r²SCAN gives Ag5F8 (space group C2/m) a C46 of -0.9 GPa.